{"formula": "ZrSSe", "case": "sheet, on the lattice of SnSSe", "xc": "GGA-PBE", "valence band maximum below the vacuum level [eV]": 6.1}
{"formula": "Hf2SSe3", "case": "2D sheet, biaxial in-plane strain ε = +6%", "xc": "GGA-PBE", "valence band maximum below the vacuum level [eV]": 6.1}
{"formula": "NbInN2Br2", "case": "2D sheet", "xc": "GGA-PBE", "remark": "doubtful", "valence band maximum below the vacuum level [eV]": 6.0}
{"formula": "Sn3PbS2Se2", "case": "sheet", "xc": "GGA-PBE", "remark": "doubtful", "valence band maximum below the vacuum level [eV]": 4.4}
{"formula": "BiAs2SbSe3Te3", "case": "2D sheet", "xc": "rev-vdW-DF2", "remark": "doubtful", "valence band maximum below the vacuum level [eV]": 5.4}
{"formula": "BiSbSe2Te", "case": "2D sheet, uniaxially strained by +2% along a shortest lattice vector", "xc": "HSE06 hybrid DFT", "remark": "doubtful", "valence band maximum below the vacuum level [eV]": 6.0}
{"formula": "InGaS2", "case": "sheet", "xc": "HSE03", "remark": "doubtful", "valence band maximum below the vacuum level [eV]": 7.0}
{"formula": "MoSSe", "case": "2D sheet", "xc": "WC", "valence band maximum below the vacuum level [eV]": 5.6}
{"formula": "MoWSe3S", "case": "2D sheet", "xc": "GGA-PBE", "remark": "doubtful", "valence band maximum below the vacuum level [eV]": 5.5}
{"formula": "GaIn5Se6", "case": "2D sheet, biaxial in-plane strain ε = +4.8%", "xc": "rVV10", "valence band maximum below the vacuum level [eV]": 5.8}
{"formula": "InGaSe3", "case": "2D sheet", "xc": "HSE06 hybrid DFT", "valence band maximum below the vacuum level [eV]": 6.4}
{"formula": "Mo2SSe3", "case": "2D sheet, uniaxially strained by -3% along a shortest lattice vector", "xc": "HSE06@PBE", "remark": "doubtful", "valence band maximum below the vacuum level [eV]": 5.3}
{"formula": "Bi2ZnTe4", "case": "2D sheet, biaxial in-plane strain ε = +2.4%", "xc": "revPBE", "valence band maximum below the vacuum level [eV]": 5.2}
{"formula": "Zr3SSe3Te2", "case": "2D sheet", "xc": "HSE06 hybrid DFT", "remark": "doubtful: this k-mesh is coarse for a metal", "valence band maximum below the vacuum level [eV]": 5.3}
{"formula": "SnGeBi4Te8", "case": "2D sheet, uniaxial strain εyy = +0.75%, y in-plane and ⊥ shortest lattice vector", "xc": "GGA-PBE", "valence band maximum below the vacuum level [eV]": 5.0}
{"formula": "CdPb3O4", "case": "sheet, +0.8% biaxial strain in its plane", "xc": "DFT-LDA", "remark": "doubtful", "valence band maximum below the vacuum level [eV]": 4.3}